an O vacancy near the interface of amorphous Al2O3 on amorphous InGaZn4O7, 3.7 Å into the amorphous InGaZn4O7 from interface 1, at a site bonded to 1 In + 3 Zn
functional: r2SCAN
remark: one site in one model; one charge is only metastable; the glass itself may hold the carrier; not converged with the cell's size; a lower structure may be missing; the same calculation in HSE06 missed its lab check
(+2/+1) charge transition level above the VBM of amorphous InGaZn₄O₇: 1.39 eV

V_Zn decorated with H near the a-HfO₂/a-InGaZn₄O₇ interface, 2.2 Å into the a-InGaZn₄O₇ from interface 1
functional: HISS
remark: one site in one model; a metastable level in HSE06; the passivant doesn't stay bonded at the defect; the defect moves or rebonds away from this site; includes a wider rearrangement of the stack; its depth differs with its charge; the same calculation in HSE06 missed its lab check
(+1/-1) charge transition level above the VBM of amorphous InGaZn₄O₇: 1.71 eV